1. amorphous InGaZnO4 of low density (4.75 g/cm³), O atom (bonded to 2 In and 1 Ga; 3.24 Å from the defect) at an O vacancy (charge 0; the missing O was bonded to 2 In and 1 Zn; nearest metals In at 2.1 Å, In at 2.2 Å, Zn at 2.5 Å, Zn at 2.8 Å and Zn at 3.6 Å): LAK on r2SCAN geometries (remark: such values missed their lab check; a learned potential made the glass) quadrupole coupling C_Q of ¹⁷O 5.57 MHz